## Ce6PuO12 in R-3
DFT-r2SCAN results
calculated density: 7.18 g/cm3
energy above the lowest-energy combination of other phases: -2 meV atom⁻¹
E_coh per atom: 6.94 eV/atom
DOS at the Fermi level: 1.33 per eV per atom

## hexagonal Rb₂Se₂ in P-62m
r2SCAN+rVV10 results
calculated density: 3.58 g/cm3
energy above the lowest-energy combination of other phases: 14 meV atom⁻¹
E_coh per atom: 2.87 eV/atom

## orthorhombic TaCoGe in Pnma
DFT-r2SCAN results
calculated density: 12.56 g/cm3
energy above the lowest-energy combination of other phases: 111 meV atom⁻¹
E_coh per atom: 5.88 eV/atom
DOS at the Fermi level: 0.22 per eV per atom

## cubic Be₃₂OSe₃₁ in P-43m
DFT-r2SCAN results
calculated density: 4.24 g/cm3
energy above the lowest-energy combination of other phases: 37 meV atom⁻¹
E_coh per atom: 4.14 eV/atom

## cubic Y₄IrCu₃ in Im-3m
DFT-r2SCAN results
calculated density: 7.50 g/cm3
energy above the lowest-energy combination of other phases: 32 meV atom⁻¹
E_coh per atom: 4.82 eV/atom
DOS at the Fermi level: 0.68 per eV per atom

## trigonal Cs₃As₅O₉ in P31m
DFT-r2SCAN results
calculated density: 3.94 g/cm3
energy above the lowest-energy combination of other phases: -24 meV atom⁻¹
E_coh per atom: 3.98 eV/atom

## Na2Zn3SnP4 in Cm
r2SCAN+rVV10 results
calculated density: 3.99 g/cm3
energy above the lowest-energy combination of other phases: 21 meV atom⁻¹
E_coh per atom: 2.90 eV/atom

## tetragonal FePd₆Au in P4/mmm
DFT-r2SCAN results
calculated density: 12.36 g/cm3
energy above the lowest-energy combination of other phases: 4 meV atom⁻¹
E_coh per atom: 4.21 eV/atom
DOS at the Fermi level: 0.77 per eV per atom

## monoclinic Li₂Fe(SO₄)₂ in P2₁/c
r2SCAN+U results
calculated density: 2.83 g/cm3
energy above the lowest-energy combination of other phases: 2 meV atom⁻¹

## triclinic RaSr₃Ca₄Co₄(PO₄)₈ in P1
r2SCAN+U results
calculated density: 4.08 g/cm3
energy above the lowest-energy combination of other phases: 26 meV atom⁻¹

## layered lithium trititanate
DFT-r2SCAN results
calculated density: 3.43 g/cm3
energy above the lowest-energy combination of other phases: 20 meV atom⁻¹
E_coh per atom: 6.17 eV/atom

## KCuZrS3 in Cmcm
r2SCAN+rVV10 results
calculated density: 3.80 g/cm3
energy above the lowest-energy combination of other phases: -72 meV atom⁻¹
E_coh per atom: 4.87 eV/atom

## cubic Ca₆HgCdF₁₆ in Fm-3m, non-spin-polarized
r2SCAN+U results
calculated density: 4.40 g/cm3

## monoclinic RbGdPdO₃ in C2/m
r2SCAN+rVV10 results
calculated density: 7.01 g/cm3
energy above the lowest-energy combination of other phases: -1 meV atom⁻¹
E_coh per atom: 5.20 eV/atom

## monoclinic Sr₇YbCu₁₆Si₈Se₃₂ in C2
DFT-r2SCAN results
calculated density: 5.04 g/cm3
energy above the lowest-energy combination of other phases: 43 meV atom⁻¹
E_coh per atom: 3.89 eV/atom

## tetragonal Ca₇Sb₃O₂ in I4/mmm
r2SCAN+rVV10 results
calculated density: 3.93 g/cm3
energy above the lowest-energy combination of other phases: 50 meV atom⁻¹
E_coh per atom: 4.33 eV/atom
DOS at the Fermi level: 0.29 per eV per atom

## hexagonal MnRu₃ in P6₃/mmc
DFT-r2SCAN results
calculated density: 11.04 g/cm3
energy above the lowest-energy combination of other phases: 34 meV atom⁻¹
E_coh per atom: 5.55 eV/atom
DOS at the Fermi level: 0.70 per eV per atom

## monoclinic Cu₂MoO₄ in C2/c
r2SCAN+rVV10 results
calculated density: 5.67 g/cm3
energy above the lowest-energy combination of other phases: 30 meV atom⁻¹
E_coh per atom: 5.08 eV/atom

## ZrGe2O6 in C2/c
DFT-r2SCAN results
calculated density: 4.32 g/cm3
energy above the lowest-energy combination of other phases: 69 meV atom⁻¹
E_coh per atom: 5.79 eV/atom

## 4H-silver
r2SCAN+rVV10 results
calculated density: 10.57 g/cm3
energy above the lowest-energy combination of other phases: 3 meV atom⁻¹
E_coh per atom: 3.17 eV/atom
DOS at the Fermi level: 0.26 per eV per atom
experimental value: Ag (fcc, Fm-3m): cohesive energy 284.6 kJ/mol; Ag (phase not stated): density 10.5 g/cm³ (293 K, cubic)

## KGe2V3O9 in P63/mmc
r2SCAN+U results
calculated density: 3.90 g/cm3
energy above the lowest-energy combination of other phases: -12 meV atom⁻¹

## rhombohedral Sb₂TeSe₂ in R-3m
r2SCAN+rVV10 results
calculated density: 6.07 g/cm3
energy above the lowest-energy combination of other phases: 47 meV atom⁻¹
E_coh per atom: 2.89 eV/atom

## tetragonal HoRh₂Sn in I4/mmm
DFT-r2SCAN results
calculated density: 11.46 g/cm3
energy above the lowest-energy combination of other phases: -33 meV atom⁻¹
DOS at the Fermi level: 0.33 per eV per atom

## cubic V₇Ge in Pm-3
DFT-PBEsol results
calculated density: 6.84 g/cm3
energy above the lowest-energy combination of other phases: -12 meV atom⁻¹
DOS at the Fermi level: 0.97 per eV per atom